Simulation summary

Crystal, Symmetry, Case, Theory, Remark, Result
trigonal Zn5MgS4Se2, "P3m1, no. 156", "neutral point defect V_S (site 2 of 4), 36-atom cell, from the pure elements", r²SCAN, -, formation energy 4.24 eV
rhombohedral Ta3C2(0001) slab, "R-3c, no. 167", 9.9 Å film, PET-OMat-S (machine-learned potential), -, surface formation energy 3.22 J/m2
tetragonal CuCsBr3, "I4/mmm, no. 139", "neutral point defect V_Cu (4-fold site), 30-atom cell", r2SCAN+D4, -, total spin moment m_s of the cell 1.05 μ_B; largest atomic spin magnetic moment 0.440 μ_B
trigonal Pt2Si, "P31m, no. 157", "point defect Nb_Pt (11-fold site), 1 in 18", HSE06, doubtful: it includes the strain energy of another functional's geometry, substitution energy 0.51 eV